1. Si, interstitial hydrogen atom, defect charge +1, concentration 1e20 cm⁻³, carrier-phonon scattering not included: r²SCAN + T-matrix and Boltzmann transport (remark: this method missed its lab check on dopants that give free carriers; rough, as an atom is too loosely held to be harmonic) lattice thermal conductivity reduction at room temperature 24 %, Δ(1/κ) at room temperature 1.9 m K/kW
2. Ge, substitutional oxygen impurity, charge state 0, optimized geometry with off-center O, 1E20 defects/cc: r²SCAN + T-matrix and Boltzmann transport (remark: this method missed its lab check; rough, as an atom is too loosely held to be harmonic; sensitive to a small gap between the defect's levels) lattice thermal conductivity reduction at room temperature 62 %, Δ(1/κ) at room temperature 27 m K/kW
3. GaN, phosphorus dopant on a gallium site, direction-averaged, q = +2, n_def = 1e20 cm⁻³, carrier-phonon scattering not included: PBEsol (partly with r²SCAN force constants) + T-matrix and Boltzmann transport (remark: the same calculation in r2SCAN missed its lab check on dopants that give free carriers; the defect's scattering is probably a little low) lattice thermal conductivity reduction at room temperature 38 %, Δ(1/κ) at room temperature 2.7 m K/kW
4. β-SiC, chlorine dopant on a carbon site, defect charge +3, concentration 1e20 cm⁻³, carrier-phonon scattering not included: HSE06 (partly with r²SCAN force constants) + T-matrix and Boltzmann transport (remark: the same calculation in r2SCAN missed its lab check on dopants that give free carriers; the defect's scattering is probably a little low; may not be converged in the phonon mesh; from a small supercell, whose images affect the defect strongly) lattice thermal conductivity reduction at room temperature 51 %, Δ(1/κ) at room temperature 1.9 m K/kW
5. c-BP, interstitial nitrogen atom, defect charge +1, concentration 1e20 cm⁻³, carrier-phonon scattering not included: HSE06 (partly with r²SCAN force constants) + T-matrix and Boltzmann transport (remark: the same calculation in r2SCAN missed its lab check on dopants that give free carriers; from a small supercell, whose images affect the defect strongly) lattice thermal conductivity reduction at room temperature 63 %, Δ(1/κ) at room temperature 3.1 m K/kW
6. wurtzite AlN in P63mc, V on Al's site, neutral, 2 unpaired electrons, 1e20 defects/cm³, averaged over directions: HSE06 (partly with r²SCAN force constants) + T-matrix and Boltzmann transport (remark: the same calculation in r2SCAN missed its lab check; leaves out scattering by the defect's spin or reorientation) lattice thermal conductivity reduction at room temperature 43 %, Δ(1/κ) at room temperature 2.2 m K/kW
7. zinc-blende GeSi in F-43m, Er on Si's site, ordered model, charge +1, Er relaxed off the site, no free-carrier scattering, 1e20 defects/cm³: r²SCAN + T-matrix and Boltzmann transport (remark: this method missed its lab check on dopants that give free carriers; rough, as its electronic state depends on the k-points; the real, disordered material conducts heat much less well; sensitive to a small gap between the defect's levels) lattice thermal conductivity reduction at room temperature 80 %, Δ(1/κ) at room temperature 32 m K/kW
8. zinc-blende BN, beryllium dopant on a boron site, defect charge -1, concentration 1e20 cm⁻³, carrier-phonon scattering not included: HSE06 (partly with r²SCAN force constants) + T-matrix and Boltzmann transport (remark: the same calculation in r2SCAN missed its lab check on dopants that give free carriers; the defect's scattering is probably a little low) lattice thermal conductivity reduction at room temperature 14 %, Δ(1/κ) at room temperature 0.18 m K/kW
9. GaAs, silicon dopant on an arsenic site, defect charge -1, concentration 1e20 cm⁻³, carrier-phonon scattering not included: HSE06 (partly with r²SCAN force constants) + T-matrix and Boltzmann transport (remark: the same calculation in r2SCAN missed its lab check on dopants that give free carriers; the defect's scattering is probably a little low) lattice thermal conductivity reduction at room temperature 15 %, Δ(1/κ) at room temperature 3.9 m K/kW
10. zinc-blende AlP, molybdenum dopant on an aluminum site, charge state +1, 2 unpaired electrons, free-carrier scattering neglected, defect concentration 1 × 10²⁰ cm⁻³: r²SCAN + T-matrix and Boltzmann transport (remark: this method missed its lab check on dopants that give free carriers; the defect's scattering is probably a little low; leaves out scattering by the defect's spin or reorientation) lattice thermal conductivity reduction at room temperature 55 %, Δ(1/κ) at room temperature 11 m K/kW
11. monoclinic ZrO2 in P2_1/c, zinc dopant on a zirconium site, direction-averaged, q = -2, n_def = 1e20 cm⁻³, carrier-phonon scattering not included: HSE06 (partly with r²SCAN force constants) + T-matrix and Boltzmann transport (remark: the same calculation in r2SCAN missed its lab check on dopants that give free carriers; the defect's scattering is probably a little low; the host's anharmonic force constants fit less well than usual) lattice thermal conductivity reduction at room temperature 21 %, Δ(1/κ) at room temperature 24 m K/kW
12. zinc-blende AlAs in F-43m, Mo on Al's site, charge +1, 2 unpaired electrons, no free-carrier scattering, 1e20 defects/cm³: HSE06 (partly with r²SCAN force constants) + T-matrix and Boltzmann transport (remark: the same calculation in r2SCAN missed its lab check on dopants that give free carriers; the defect's scattering is probably a little low; leaves out scattering by the defect's spin or reorientation) lattice thermal conductivity reduction at room temperature 60 %, Δ(1/κ) at room temperature 15 m K/kW
13. InAs, interstitial lithium atom, defect charge +1, concentration 1e20 cm⁻³, carrier-phonon scattering not included: HSE06 (partly with r²SCAN force constants) + T-matrix and Boltzmann transport (remark: the same calculation in r2SCAN missed its lab check on dopants that give free carriers; the defect's scattering is probably a little low) lattice thermal conductivity reduction at room temperature 17 %, Δ(1/κ) at room temperature 7.5 m K/kW
14. cubic In2O3, interstitial lithium atom, defect charge +1, concentration 1e20 cm⁻³, carrier-phonon scattering not included: HSE06 (partly with r²SCAN force constants) + T-matrix and Boltzmann transport (remark: the same calculation in r2SCAN missed its lab check on dopants that give free carriers; the defect's scattering is probably a little low) lattice thermal conductivity reduction at room temperature 6.1 %, Δ(1/κ) at room temperature 5.1 m K/kW
15. ZnInGaO4 in R3m, B on In's site, ordered model, neutral, B relaxed off the site, like an interstitial beside a vacancy, 1e20 defects/cm³, averaged over directions: PBEsol (partly with r²SCAN force constants) + T-matrix and Boltzmann transport (remark: the same calculation in r2SCAN missed its lab check; the real, disordered material conducts heat much less well; probably a little high, from the phonon mesh) lattice thermal conductivity reduction at room temperature 31 %, Δ(1/κ) at room temperature 19 m K/kW
16. monoclinic Ga2O3, beryllium dopant on a gallium site, orientational average, q = -1 defects at 1x10^20 cm^-3 on fourfold (tetrahedral) Ga sites, ignoring scattering from mobile carriers: PBEsol (partly with r²SCAN force constants) + T-matrix and Boltzmann transport (remark: the same calculation in r2SCAN missed its lab check on dopants that give free carriers; the defect's scattering is probably a little low; the change in the bonds probably reaches beyond the atoms calculated; probably a little high, from the phonon mesh) lattice thermal conductivity reduction at room temperature 7.5 %, Δ(1/κ) at room temperature 4.8 m K/kW